Relaxed structures from a DFT study of Cl on S's site at the perfect screw dislocation in ZnS (F-43m)

They can include metastable forms and reference structures, such as a clean host or a free molecule. Learned potentials proposed many of the starting structures, and made any amorphous part.

The defect in the dipole's cell (ClS287Zn288, net moment 0.8 μB), relaxed in r2SCAN:
576
Lattice="20.1315 -18.6379 1.9058 19.5898 18.6379 -1.9058 0 0 15.2456" pbc="T T T"
Zn 13.947 9.645 -0.695
Zn 27.179 9.751 -0.742
S 13.946 11.977 -0.659
Zn 24.967 6.643 -0.635
S 24.975 8.973 -0.597
S 22.773 5.849 -0.527
Zn 18.356 6.571 -0.526
S 18.361 8.904 -0.545
Zn 20.555 9.702 -0.513
Zn 16.141 12.754 -0.46
S 20.549 12.034 -0.407
Zn 22.743 12.834 -0.437
S 16.109 15.084 -0.223
S 22.698 15.163 -0.215
Zn 18.293 15.898 -0.156
S 35.063 -0.467 0.24
S 1.887 -0.384 0.151
Zn 4.067 0.427 0.207
Zn 37.247 0.36 0.198
Zn 25.156 -2.671 0.282
Zn 11.92 -2.742 0.397
S 8.471 -0.348 0.404
S 4.031 2.751 0.438
S 29.678 -3.455 0.55
Zn 30.465 0.34 0.57
Zn 6.222 3.537 0.614
Zn 32.73 3.455 0.62
S 6.223 5.865 0.664
Zn 29.649 -5.799 0.775
S 32.711 5.784 0.784
S 30.534 2.651 0.88
Zn 8.431 6.608 0.886
Zn 10.63 9.708 0.95
Zn 28.286 6.622 1.031
Zn 9.793 -5.759 1.124
S 10.654 2.681 1.065
S 12.85 5.781 1.122
S 28.286 8.953 1.134
Zn 10.636 0.353 1.16
S 15.055 8.882 1.226
S 7.59 -6.552 1.307
Zn 31.843 -3.02 1.35
Zn 12.863 3.443 1.271
Zn 26.069 3.543 1.308
S 26.081 5.868 1.255
Zn 15.053 6.549 1.28
Zn 23.863 9.738 1.323
S 9.807 -3.428 1.357
S 17.283 2.68 1.448
S 19.47 5.811 1.386
Zn 21.662 6.61 1.38
S 21.668 8.942 1.386
Zn 17.253 9.665 1.358
S 17.247 11.997 1.446
S 23.86 12.07 1.447
S 23.886 2.747 1.478
Zn 19.473 3.48 1.5
Zn 19.439 12.796 1.511
Zn 5.294 -2.662 1.629
S 15.128 -0.459 1.571
S 28.413 -0.357 1.561
S 21.739 -0.387 1.749
Zn 17.311 0.35 1.661
Zn 23.915 0.423 1.707
S 19.395 15.124 1.732
Zn 21.581 15.934 1.72
S 19.663 -3.512 2.062
Zn 15.254 -2.763 2.074
Zn 21.846 -2.706 2.084
S 5.17 -0.356 2.097
S 38.313 -0.421 2.099
Zn 0.779 0.39 2.08
S 26.297 -3.45 2.229
Cl 31.882 -0.598 2.222
Zn 34.106 0.379 2.182
Zn 19.76 -15.151 2.311
S 17.515 -6.637 2.345
Zn 19.705 -5.838 2.287
S 13.083 -3.557 2.309
Zn 28.477 -2.639 2.325
Zn 7.342 0.45 2.313
S 17.564 -15.954 2.356
S 19.744 -12.822 2.422
Zn 21.941 -12.026 2.437
S 21.939 -9.694 2.422
Zn 17.522 -8.966 2.443
S 24.131 -6.57 2.36
Zn 15.326 -12.08 2.524
Zn 24.137 -8.904 2.491
Zn 13.104 -5.87 2.55
Zn 26.331 -5.789 2.474
S 33.832 2.659 2.502
S 7.334 2.768 2.532
S 15.324 -9.751 2.575
S 28.557 -9.693 2.682
S 30.758 -6.59 2.733
Zn 31.601 6.588 2.715
Zn 29.367 3.487 2.796
S 9.539 5.816 2.821
Zn 10.9 -8.914 2.862
Zn 9.538 3.48 2.926
S 29.395 5.821 2.907
S 11.738 8.914 2.884
S 10.901 -6.581 2.983
Zn 11.745 6.576 3.001
Zn 32.965 -5.894 3.144
Zn 13.945 9.655 3.116
Zn 27.179 9.752 3.064
Zn 6.471 -5.78 3.242
S 11.806 -0.519 3.215
S 13.969 2.651 3.208
S 27.183 2.764 3.21
S 16.163 5.777 3.201
Zn 24.969 6.64 3.172
S 24.977 8.971 3.212
S 13.945 11.988 3.153
S 32.929 -3.556 3.338
Zn 16.165 3.443 3.332
S 22.776 5.847 3.282
Zn 18.358 6.57 3.285
S 18.363 8.903 3.266
Zn 20.557 9.701 3.298
Zn 8.594 -2.617 3.413
Zn 13.982 0.309 3.428
Zn 27.19 0.452 3.413
S 20.588 2.714 3.418
Zn 22.774 3.518 3.379
S 20.551 12.032 3.403
Zn 16.139 12.765 3.353
Zn 22.744 12.833 3.373
S 6.423 -3.445 3.486
Zn 35.121 -2.779 3.595
S 18.438 -0.42 3.597
S 25.026 -0.366 3.627
Zn 20.619 0.387 3.63
S 16.094 15.093 3.585
S 22.7 15.161 3.595
Zn 18.28 15.896 3.655
Zn 18.546 -2.738 3.944
S 16.368 -3.545 3.998
S 22.968 -3.48 4.019
S 1.883 -0.386 3.965
Zn 37.196 0.346 4.04
Zn 4.064 0.426 4.02
Zn 25.154 -2.677 4.085
S 34.994 -0.469 4.108
S 20.864 -15.922 4.205
S 20.817 -6.604 4.206
Zn 16.405 -5.867 4.246
Zn 23.01 -5.81 4.244
Zn 11.921 -2.741 4.208
S 8.472 -0.348 4.215
S 4.03 2.75 4.25
Zn 16.455 -15.176 4.286
Zn 23.055 -15.12 4.253
S 23.048 -12.79 4.345
Zn 18.635 -12.06 4.335
S 18.631 -9.73 4.347
Zn 20.827 -8.935 4.321
S 16.434 -12.851 4.416
S 25.248 -9.67 4.413
S 14.215 -6.65 4.444
S 27.448 -6.559 4.412
S 29.646 -3.416 4.371
Zn 6.221 3.537 4.426
Zn 25.246 -12.003 4.462
Zn 14.215 -8.975 4.493
Zn 32.745 3.464 4.468
S 6.223 5.865 4.475
Zn 27.453 -8.9 4.561
Zn 29.647 -5.765 4.591
S 32.711 5.795 4.595
S 12.007 -9.719 4.737
S 30.48 2.822 4.732
Zn 8.431 6.61 4.697
Zn 28.28 6.632 4.836
Zn 10.629 9.716 4.758
Zn 9.794 -5.758 4.934
S 10.655 2.681 4.876
S 12.851 5.781 4.932
S 28.285 8.963 4.944
Zn 10.637 0.353 4.971
S 15.056 8.883 5.032
S 7.59 -6.552 5.115
Zn 12.864 3.443 5.082
Zn 26.065 3.544 5.13
S 26.08 5.869 5.066
Zn 15.054 6.55 5.089
Zn 23.866 9.737 5.133
S 9.808 -3.427 5.168
Zn 30.162 0.674 5.246
S 19.472 5.809 5.197
Zn 21.665 6.608 5.19
S 21.67 8.94 5.196
Zn 17.253 9.666 5.167
Zn 31.758 -2.726 5.252
S 17.285 2.678 5.259
S 23.884 2.745 5.29
Zn 19.475 3.478 5.311
S 17.249 11.998 5.253
S 23.863 12.069 5.257
Zn 19.441 12.796 5.32
Zn 5.295 -2.663 5.438
S 15.129 -0.459 5.382
S 28.176 -0.37 5.421
Zn 17.313 0.349 5.473
Zn 23.907 0.421 5.513
S 19.396 15.123 5.537
Zn 21.581 15.933 5.528
S 21.731 -0.389 5.559
S 19.659 -3.514 5.872
Zn 15.255 -2.763 5.885
Zn 21.841 -2.708 5.893
S 5.17 -0.357 5.907
S 38.305 -0.424 5.915
Zn 0.77 0.388 5.892
S 26.271 -3.457 6.05
Zn 19.752 -15.158 6.124
Zn 19.703 -5.84 6.099
S 13.084 -3.555 6.12
Zn 33.841 0.33 6.064
Zn 7.342 0.449 6.123
S 17.555 -15.961 6.169
S 19.741 -12.828 6.234
Zn 21.937 -12.031 6.248
S 21.936 -9.699 6.234
S 17.514 -6.637 6.156
S 24.124 -6.576 6.173
Zn 28.454 -2.668 6.176
Zn 15.329 -12.075 6.34
Zn 17.523 -8.965 6.255
Zn 24.134 -8.909 6.303
Zn 26.322 -5.796 6.288
S 31.682 -0.538 6.304
S 33.832 2.658 6.326
S 7.334 2.768 6.343
S 15.325 -9.748 6.386
Zn 13.104 -5.869 6.361
S 28.558 -9.691 6.492
S 30.758 -6.583 6.538
Zn 31.61 6.603 6.534
S 9.539 5.815 6.631
Zn 10.9 -8.91 6.672
Zn 9.538 3.479 6.737
Zn 29.341 3.594 6.702
S 29.384 5.894 6.743
S 11.738 8.913 6.691
S 10.901 -6.578 6.795
Zn 11.745 6.576 6.81
Zn 13.946 9.655 6.922
Zn 27.18 9.754 6.878
Zn 32.961 -5.867 6.95
S 11.808 -0.518 7.026
S 13.97 2.651 7.019
S 27.17 2.786 7.041
S 16.165 5.775 7.01
Zn 24.97 6.643 6.986
S 24.978 8.973 7.024
S 13.949 11.985 6.952
Zn 6.473 -5.781 7.052
Zn 16.167 3.441 7.142
S 22.777 5.846 7.095
Zn 18.36 6.569 7.095
S 18.365 8.902 7.074
Zn 20.559 9.7 7.107
S 32.936 -3.545 7.153
Zn 8.596 -2.617 7.223
Zn 13.984 0.309 7.239
S 20.588 2.714 7.231
Zn 22.775 3.516 7.194
S 20.554 12.031 7.212
Zn 16.14 12.767 7.16
Zn 22.747 12.832 7.183
S 6.425 -3.445 7.295
Zn 27.104 0.472 7.323
Zn 35.114 -2.764 7.416
S 18.438 -0.42 7.41
Zn 20.62 0.386 7.445
S 16.106 15.093 7.391
S 22.703 15.161 7.402
S 24.969 -0.368 7.465
Zn 18.288 15.899 7.463
S 16.368 -3.543 7.81
S 22.952 -3.485 7.832
Zn 18.547 -2.738 7.757
S 1.883 -0.387 7.773
Zn 37.178 0.35 7.849
Zn 4.064 0.425 7.829
Zn 25.133 -2.679 7.906
S 34.986 -0.456 7.917
S 20.861 -15.924 8.016
S 20.813 -6.608 8.018
Zn 11.921 -2.74 8.02
S 8.473 -0.348 8.025
Zn 16.449 -15.187 8.1
Zn 23.052 -15.122 8.064
Zn 18.632 -12.064 8.147
Zn 20.825 -8.938 8.133
Zn 16.407 -5.865 8.059
Zn 23.004 -5.814 8.057
S 4.029 2.749 8.06
S 16.433 -12.856 8.227
S 23.046 -12.792 8.157
S 18.629 -9.733 8.158
S 25.246 -9.673 8.225
S 27.446 -6.564 8.224
S 29.657 -3.437 8.185
Zn 6.22 3.535 8.237
Zn 25.244 -12.006 8.273
Zn 14.219 -8.97 8.306
S 14.216 -6.646 8.256
Zn 32.724 3.462 8.269
S 6.222 5.864 8.287
Zn 27.452 -8.904 8.372
Zn 29.649 -5.78 8.405
S 32.709 5.794 8.408
S 12.01 -9.706 8.549
Zn 30.429 0.405 8.494
S 30.501 2.721 8.503
Zn 8.431 6.606 8.508
Zn 10.631 9.706 8.569
Zn 9.794 -5.756 8.746
S 10.655 2.681 8.687
S 12.851 5.78 8.742
Zn 28.272 6.655 8.685
Zn 10.638 0.353 8.782
S 15.059 8.876 8.837
S 28.282 8.979 8.767
S 7.59 -6.55 8.928
Zn 12.864 3.442 8.892
S 26.074 5.882 8.887
Zn 15.055 6.545 8.897
Zn 23.866 9.738 8.947
S 9.808 -3.426 8.98
Zn 26.058 3.559 8.96
S 19.472 5.81 9.009
Zn 21.665 6.609 9.003
S 21.67 8.941 9.008
Zn 17.255 9.664 8.975
Zn 31.786 -2.743 9.074
S 17.285 2.679 9.071
S 23.879 2.751 9.111
Zn 19.476 3.478 9.124
S 17.255 11.996 9.058
S 23.862 12.07 9.07
Zn 19.445 12.796 9.128
Zn 5.298 -2.664 9.248
S 15.13 -0.458 9.195
S 28.295 -0.349 9.18
Zn 17.315 0.35 9.286
S 19.407 15.123 9.342
Zn 21.59 15.934 9.336
S 21.72 -0.389 9.382
Zn 23.888 0.428 9.358
S 19.655 -3.515 9.686
Zn 15.256 -2.762 9.698
Zn 21.837 -2.709 9.71
S 5.173 -0.358 9.716
S 38.309 -0.421 9.717
Zn 0.773 0.389 9.699
Zn 19.751 -15.158 9.936
Zn 19.702 -5.841 9.911
S 13.085 -3.554 9.932
S 26.268 -3.457 9.856
Zn 28.436 -2.633 9.942
Zn 33.853 0.316 9.877
Zn 7.344 0.449 9.933
S 17.556 -15.959 9.982
S 19.741 -12.827 10.046
S 21.936 -9.699 10.045
S 17.513 -6.638 9.968
S 24.124 -6.576 9.983
Zn 21.937 -12.031 10.06
Zn 17.522 -8.966 10.067
Zn 24.133 -8.909 10.114
Zn 26.324 -5.796 10.097
S 31.678 -0.528 10.131
S 33.831 2.653 10.129
Zn 15.327 -12.079 10.151
S 15.325 -9.75 10.198
Zn 13.106 -5.867 10.174
S 7.335 2.767 10.154
S 28.558 -9.695 10.304
S 30.764 -6.595 10.349
Zn 31.603 6.593 10.345
S 9.539 5.813 10.443
Zn 10.902 -8.905 10.488
Zn 9.539 3.477 10.548
Zn 29.382 3.512 10.465
S 29.394 5.839 10.543
S 11.74 8.906 10.503
S 10.902 -6.574 10.608
Zn 11.745 6.571 10.621
Zn 13.951 9.635 10.73
Zn 27.177 9.758 10.702
Zn 32.97 -5.886 10.752
S 11.807 -0.518 10.838
S 13.969 2.651 10.831
S 27.187 2.776 10.843
S 16.162 5.777 10.823
Zn 24.966 6.647 10.808
S 24.975 8.977 10.841
S 13.963 11.963 10.751
Zn 6.473 -5.78 10.866
S 22.773 5.85 10.911
Zn 18.358 6.571 10.906
S 18.362 8.904 10.887
Zn 20.557 9.702 10.919
S 32.958 -3.567 10.96
Zn 8.595 -2.617 11.036
S 20.588 2.716 11.046
Zn 16.165 3.443 10.954
Zn 22.774 3.521 11.014
S 20.551 12.034 11.026
Zn 16.15 12.758 10.967
Zn 22.744 12.834 10.996
S 6.423 -3.445 11.109
Zn 13.982 0.31 11.05
Zn 27.181 0.459 11.087
Zn 35.13 -2.769 11.22
S 18.437 -0.42 11.226
S 16.129 15.085 11.191
S 22.701 15.163 11.218
S 25.019 -0.361 11.268
Zn 20.618 0.389 11.268
Zn 18.308 15.897 11.268
S 16.368 -3.544 11.623
S 22.96 -3.48 11.645
Zn 18.546 -2.737 11.571
S 1.893 -0.385 11.578
Zn 4.071 0.427 11.638
Zn 25.142 -2.672 11.715
S 35.006 -0.463 11.725
Zn 37.192 0.353 11.651
S 20.863 -15.922 11.827
S 20.815 -6.606 11.83
Zn 11.921 -2.74 11.832
S 8.472 -0.348 11.837
Zn 16.441 -15.189 11.909
Zn 23.054 -15.121 11.876
Zn 20.825 -8.937 11.944
Zn 16.406 -5.866 11.871
Zn 23.007 -5.81 11.867
S 4.032 2.75 11.871
S 16.433 -12.857 12.039
S 23.047 -12.791 11.968
Zn 18.631 -12.064 11.958
S 18.63 -9.732 11.97
S 25.246 -9.673 12.036
S 27.448 -6.567 12.033
S 29.663 -3.446 11.971
Zn 6.222 3.536 12.048
Zn 25.245 -12.005 12.084
Zn 14.217 -8.974 12.118
S 14.216 -6.649 12.068
Zn 32.725 3.454 12.067
S 6.222 5.864 12.098
Zn 27.452 -8.906 12.182
Zn 29.652 -5.785 12.209
Zn 30.504 0.358 12.17
S 32.71 5.787 12.218
S 30.518 2.683 12.302
Zn 8.431 6.605 12.319
S 12.008 -9.714 12.361
Zn 10.631 9.7 12.379
S 10.655 2.681 12.499
Zn 28.286 6.623 12.481
Zn 9.794 -5.756 12.56
Zn 10.636 0.353 12.594
S 12.85 5.78 12.556
S 28.286 8.956 12.575
S 7.589 -6.547 12.744
Zn 12.864 3.442 12.704
S 26.081 5.87 12.697
Zn 15.054 6.546 12.712
S 15.055 8.879 12.657
S 9.807 -3.425 12.793
Zn 26.077 3.543 12.763
S 19.468 5.812 12.821
Zn 21.661 6.612 12.816
S 21.666 8.944 12.821
Zn 17.253 9.664 12.79
Zn 23.862 9.741 12.761
Zn 31.785 -2.761 12.852
S 17.282 2.68 12.883
S 23.891 2.749 12.921
Zn 19.471 3.481 12.936
S 17.249 11.996 12.877
S 23.859 12.073 12.883
Zn 19.44 12.796 12.944
S 15.127 -0.459 13.006
S 28.348 -0.34 12.976
Zn 5.296 -2.662 13.061
Zn 17.31 0.351 13.099
S 21.745 -0.384 13.193
Zn 23.924 0.425 13.161
S 19.399 15.125 13.163
Zn 21.585 15.935 13.152
S 19.662 -3.511 13.498
Zn 15.254 -2.763 13.51
Zn 21.844 -2.705 13.522
S 5.171 -0.356 13.53
S 38.334 -0.421 13.514
Zn 0.794 0.394 13.505
Zn 19.753 -15.156 13.746
Zn 19.704 -5.838 13.723
S 13.083 -3.556 13.744
S 26.283 -3.454 13.666
Zn 28.445 -2.618 13.709
Zn 33.866 0.32 13.665
Zn 7.343 0.449 13.746
S 17.559 -15.958 13.791
S 17.515 -6.637 13.78
S 24.129 -6.572 13.794
S 19.742 -12.825 13.857
Zn 21.938 -12.028 13.871
S 21.938 -9.696 13.857
Zn 17.522 -8.966 13.878
Zn 24.135 -8.906 13.925
Zn 26.329 -5.794 13.905
S 31.698 -0.543 13.895
S 33.837 2.652 13.936
Zn 15.326 -12.081 13.961
S 15.325 -9.752 14.009
Zn 13.104 -5.87 13.985
S 7.335 2.768 13.966
S 28.558 -9.696 14.115
S 30.766 -6.6 14.159
Zn 31.604 6.587 14.152
Zn 10.9 -8.912 14.298
Zn 29.406 3.481 14.264
S 9.539 5.815 14.255
S 29.403 5.813 14.35
S 11.737 8.911 14.319
S 10.901 -6.58 14.419
Zn 9.539 3.479 14.36
Zn 11.744 6.574 14.434
Zn 32.985 -5.934 14.547
S 11.805 -0.519 14.65
S 13.968 2.651 14.643
S 16.161 5.778 14.636
Zn 6.47 -5.778 14.68
S 33.01 -3.61 14.704
S 27.204 2.762 14.653
Zn 8.594 -2.617 14.848
Zn 16.164 3.443 14.767
Zn 22.773 3.52 14.816
S 6.422 -3.443 14.922
Zn 13.98 0.309 14.862
Zn 27.227 0.442 14.899
S 20.587 2.716 14.854
Zn 35.169 -2.787 15.022
S 18.439 -0.419 15.033
S 25.054 -0.359 15.08
Zn 20.62 0.389 15.069
S 16.369 -3.544 15.434
Zn 18.547 -2.737 15.381
S 22.971 -3.476 15.455
S 20.867 -15.919 15.638
S 20.819 -6.603 15.641
Zn 16.448 -15.187 15.717
Zn 23.057 -15.118 15.686
Zn 16.406 -5.867 15.681
Zn 23.012 -5.807 15.679
S 16.435 -12.856 15.85
S 23.048 -12.789 15.779
Zn 18.633 -12.061 15.769
S 18.632 -9.73 15.781
S 25.247 -9.671 15.847
Zn 20.827 -8.934 15.755
S 27.447 -6.567 15.844
Zn 25.246 -12.004 15.895
Zn 14.216 -8.976 15.928
S 14.216 -6.651 15.879
Zn 27.452 -8.907 15.993
S 12.008 -9.719 16.172
